DFT results

When the point defect Co_Zn in ordered ZnSe0.25S0.75 [P-43m] (alloy with ordered site occupancies) is calculated with DD-RSH-CAM, the d_min(Co–S), q = 0 is 2.37 Å and the magnitude of the Co displacement from its lattice site for defect charge 0 is 0.01 Å.